Computed values

r²SCAN+rVV10 with HSE06 band edges predicts that P63/mmc BN(0001) on F-43m ScAuSn(110) has a valence band offset (film relative to the substrate) of -3.25 eV and a conduction band offset (film relative to the substrate) of 2.12 eV.

r²SCAN+rVV10 gives GaP(110) on Ga2AsP(112) [zincblende (110)], fit 2 (remark: not checked against measurements) a valence band offset (film relative to the substrate) of -0.33 eV and a conduction band offset (film relative to the substrate) of 0.06 eV.

r²SCAN+rVV10 with HSE06 band edges gives PtO2(110) on MgPdF6(21-3-2) a valence band offset (film relative to the substrate) of 2.13 eV and a conduction band offset (film relative to the substrate) of 0.01 eV.

r²SCAN+rVV10 with HSE06 band edges gives hexagonal BN(0001) on Pb2OClF(001) a valence band offset (film relative to the substrate) of 0.28 eV and a conduction band offset (film relative to the substrate) of 2.47 eV.

r²SCAN+rVV10 with HSE06 band edges gives YSF(10-10) on SiSe2(010) a valence band offset (film relative to the substrate) of -0.93 eV and a conduction band offset (film relative to the substrate) of -0.05 eV.

r²SCAN+rVV10 with HSE06 band edges predicts that CrSBr(001) on InAs(110) has a valence band offset (film relative to the substrate) of -1.07 eV and a conduction band offset (film relative to the substrate) of 0.37 eV.

r²SCAN+rVV10 with HSE06 band edges gives cubic ZrO2(111) on As2Te3(001) a valence band offset (film relative to the substrate) of -2.89 eV and a conduction band offset (film relative to the substrate) of 1.44 eV.

r²SCAN+rVV10 with HSE06 band edges predicts that LiNbO3(11-20) on Ba2HfS4(101) has a valence band offset (film relative to the substrate) of -2.38 eV and a conduction band offset (film relative to the substrate) of 1.03 eV.

r²SCAN+rVV10 with HSE06 band edges predicts that P4/nmm PrOI(001) on P-43m Cu3TaSe4(100) (remark: 4f levels left out) has a valence band offset (film relative to the substrate) of -1.73 eV and a conduction band offset (film relative to the substrate) of 0.20 eV.

r²SCAN+rVV10 predicts that ZnSnSb2(110) on AgAlTe2(110) (remark: not checked against measurements) has a valence band offset (film relative to the substrate) of 0.78 eV and a conduction band offset (film relative to the substrate) of -0.74 eV.

r²SCAN+rVV10 with HSE06 band edges predicts that Fm-3m Rb2PtCl6(110) on Pm-3m RbAu(110) has a valence band offset (film relative to the substrate) of -2.26 eV and a conduction band offset (film relative to the substrate) of 0.57 eV.

r²SCAN+rVV10 with HSE06 band edges predicts that K3As(0001) on SrS(100) has a valence band offset (film relative to the substrate) of 2.07 eV and a conduction band offset (film relative to the substrate) of -0.62 eV.

r²SCAN+rVV10 with HSE06 band edges gives Ca3WO6(10-1) on cubic CdS(110) a valence band offset (film relative to the substrate) of -1.36 eV and a conduction band offset (film relative to the substrate) of 1.15 eV.

HSE06 gives AlAs(110) on ZnSnAs2(110), fit 4 (remark: this method missed its lab check) a valence band offset (film relative to the substrate) of -0.69 eV and a conduction band offset (film relative to the substrate) of 0.63 eV.

r²SCAN+rVV10 with HSE06 band edges gives Fd-3m ZnAl2O4(111) on Pmc21 ScAlN2(100) [wurtzite (11-20)] a valence band offset (film relative to the substrate) of -2.44 eV and a conduction band offset (film relative to the substrate) of -0.61 eV.

r²SCAN+rVV10 with HSE06 band edges predicts that BaTe(100) on NaLuS2(10-14) has a valence band offset (film relative to the substrate) of 0.90 eV and a conduction band offset (film relative to the substrate) of -0.30 eV.

r²SCAN+rVV10 with HSE06 band edges gives Fd-3m Ge(110) on P63/mmc LiO(10-10) a valence band offset (film relative to the substrate) of 1.80 eV and a conduction band offset (film relative to the substrate) of -1.89 eV.

r²SCAN+rVV10 with HSE06 band edges gives InGaSb2(100) [zincblende (110)] on SrAl4O7(001) a valence band offset (film relative to the substrate) of 3.23 eV and a conduction band offset (film relative to the substrate) of -2.25 eV.

r²SCAN+rVV10 with HSE06 band edges predicts that orthorhombic BaTiO3(010) on KTbS2(10-14) (remark: 4f levels left out) has a valence band offset (film relative to the substrate) of -2.07 eV and a conduction band offset (film relative to the substrate) of -1.69 eV.

r²SCAN+rVV10 with HSE06 band edges predicts that Bi2Al4O9(100) on WSe2(0001) has a valence band offset (film relative to the substrate) of -0.61 eV and a conduction band offset (film relative to the substrate) of 1.83 eV.

r²SCAN+rVV10 with HSE06 band edges gives Pmn21 Cu2HgSiS4(010) on Fm-3m Cs2ZrCl6(111) a valence band offset (film relative to the substrate) of 2.02 eV and a conduction band offset (film relative to the substrate) of -1.27 eV.

r²SCAN+rVV10 with HSE06 band edges predicts that AgCl(100) on LaOF(001) has a valence band offset (film relative to the substrate) of 0.51 eV and a conduction band offset (film relative to the substrate) of -3.52 eV.

r²SCAN+rVV10 with HSE06 band edges predicts that BaPdS2(010) on LaSF(001) has a valence band offset (film relative to the substrate) of 1.67 eV and a conduction band offset (film relative to the substrate) of 0.52 eV.

HSE06 predicts that Fd-3m Si(110) on P-4m2 AlGaAs2(112) [zincblende (110)], fit 3 (remark: not checked against measurements) has a valence band offset (film relative to the substrate) of 0.02 eV and a conduction band offset (film relative to the substrate) of -0.62 eV.

r²SCAN+rVV10 with HSE06 band edges predicts that Ga2AsP(100) [zincblende (110)] on BaF2(111) has a valence band offset (film relative to the substrate) of 5.46 eV and a conduction band offset (film relative to the substrate) of -1.61 eV.

HSE06 predicts that I-42d AgGaSe2(110) on I-42d CdGeAs2(110) (remark: not checked against measurements) has a valence band offset (film relative to the substrate) of -0.65 eV and a conduction band offset (film relative to the substrate) of 0.29 eV.

r²SCAN+rVV10 with HSE06 band edges gives La2TiO5(001) on InSb(110) a valence band offset (film relative to the substrate) of -3.07 eV and a conduction band offset (film relative to the substrate) of 1.93 eV.

r²SCAN+rVV10 with HSE06 band edges gives F-43m CdTe(110) on Pnma GeS(001) a valence band offset (film relative to the substrate) of -0.24 eV and a conduction band offset (film relative to the substrate) of -0.64 eV.

r²SCAN+rVV10 gives cubic GaN(111)B on SiC(111)A (F-43m), fit 4 (remark: not checked against measurements) a valence band offset (film relative to the substrate) of -1.20 eV and a conduction band offset (film relative to the substrate) of -0.73 eV. Experiment gives the interface of SiC with GaN a valence band offset of 1.02 eV (in size, on 6H-SiC, type-II) and a conduction band offset of 0.62 eV (in size, on 6H-SiC, type-II).

r²SCAN+rVV10 with HSE06 band edges predicts that YPtSb(110) on In2Si2O7(010) has a valence band offset (film relative to the substrate) of 3.85 eV and a conduction band offset (film relative to the substrate) of -0.28 eV.

r²SCAN+rVV10 with HSE06 band edges predicts that CuAlSe2(101) on Cu2ZnGeSe4(101) has a valence band offset (film relative to the substrate) of -0.60 eV and a conduction band offset (film relative to the substrate) of 0.92 eV.

r²SCAN+rVV10 with HSE06 band edges gives Si2N2O(010) on YOF(0001) a valence band offset (film relative to the substrate) of 1.52 eV and a conduction band offset (film relative to the substrate) of 1.52 eV.